Formula; Symmetry; Functional; Remark; Direct-transition absorption onset at α = 1 × 10⁴ cm⁻¹ [eV]; Theoretical blueshift of the absorption onset from the bandgap [eV]; Direct-transition absorption onset at α = 10 × 10⁴ cm⁻¹ [eV]; Direct absorption coefficient at 589 nm [per μm]; Photovoltaic efficiency limit of a 0.5 μm film from direct optical transitions [%]
orthorhombic C6H7ClO3; Pnma, orthorhombic; r2SCAN+rVV10 shifted to the HSE06 gap; -; 4.04; 0.01; 4.09; 0.00; 0.0
rhombohedral NaSr3NbO6; R-3c, rhombohedral; r2SCAN shifted to the HSE06 gap; -; 5.10; 0.15; 5.25; 0.00; 0.0
Nd2(CN2)3; C2/m; r2SCAN shifted to the HSE06 gap; 4f levels left out; 3.69; 0.12; 4.60; 0.00; 0.6
monoclinic CsGa3S5; P21/c, monoclinic; r2SCAN+rVV10 shifted to the HSE06 gap; -; 4.23; 0.21; 4.50; 0.00; 0.0
C10H16N6S; P-1; r2SCAN+rVV10 shifted to the HSE06 gap; -; 3.80; 0.03; 5.43; 0.00; 0.3
monoclinic C3H8S2; P21/c, monoclinic; r2SCAN+rVV10 shifted to the HSE06 gap; -; 5.28; 0.10; 5.63; 0.00; 0.0
LiMnFeF6; P321; r2SCAN+U shifted to the HSE06 gap; -; 3.08; 0.08; 3.20; 0.00; 3.1
orthorhombic FrLiCm2O4; Cmcm, orthorhombic; r2SCAN shifted to the HSE06 gap; -; 4.14; 0.14; 4.61; 0.00; 0.0
Cs2AgCdCl5; Cmc21; r2SCAN+rVV10 shifted to the HSE06 gap; -; 4.37; 0.47; 6.01; 0.00; 0.0
monoclinic InBrF; C2/m, monoclinic; r2SCAN+rVV10 shifted to the HSE06 gap; -; 3.45; 0.20; 3.74; 0.00; 1.4
triclinic C16H20N6O8Zn; P-1, triclinic; r2SCAN+rVV10 shifted to the HSE06 gap; -; 3.17; 0.05; 3.29; 0.00; 3.0
Ba3Y2H2O5; Imm2; r2SCAN shifted to the HSE06 gap; -; 5.14; 0.34; 5.44; 0.00; 0.0
triclinic C14H20O3; P-1, triclinic; r2SCAN+rVV10 shifted to the HSE06 gap; -; 5.81; 0.05; 6.13; 0.00; 0.0
monoclinic Cs4MoF7; C2/m, monoclinic; r2SCAN+U shifted to the HSE06 gap; -; 5.03; 1.11; 5.08; 0.00; 0.0
monoclinic Al(NO3)3·6H2O; C2/c, monoclinic; r2SCAN+rVV10 shifted to the HSE06 gap; -; 5.76; 0.06; 6.84; 0.00; 0.0
triclinic C6H16F2N4O2; P1, triclinic; r2SCAN+rVV10 shifted to the HSE06 gap; -; 6.80; 0.03; 7.06; 0.00; 0.0
triclinic C14H15FN2O2S; P-1, triclinic; r2SCAN+rVV10 shifted to the HSE06 gap; -; 3.98; 0.05; 3.98; 0.00; 0.0
orthorhombic Tm3B5O12; Pmna, orthorhombic; r2SCAN shifted to the HSE06 gap; 4f levels left out; 7.57; 0.41; 8.13; 0.00; 0.0
monoclinic PbCe2Br8; C2/m, monoclinic; r2SCAN+rVV10 shifted to the HSE06 gap; -; 4.55; 0.92; 5.74; 0.00; 0.1
monoclinic KNiFe(PO4)2; P21/c, monoclinic; r2SCAN+U shifted to the HSE06 gap; -; 3.79; 0.14; 4.00; 0.00; 0.4
tetragonal Cu2CoBr4; I-42m, tetragonal; r2SCAN+U+rVV10 shifted to the HSE06 gap; -; 2.89; 0.13; 2.96; 0.00; 5.7
Ruddlesden-Popper Cs2CdCl4; -; r2SCAN+rVV10 shifted to the HSE06 gap; -; 5.08; 0.54; 5.56; 0.00; 0.0
monoclinic Cs2NaCoO4; P21/m, monoclinic; r2SCAN+U shifted to the HSE06 gap; -; 2.96; 0.04; 3.06; 0.00; 4.8
orthorhombic Rb2Ag2ZrSe4; C222, orthorhombic; r2SCAN+rVV10 shifted to the HSE06 gap; -; 2.97; 0.41; 3.35; 0.00; 4.4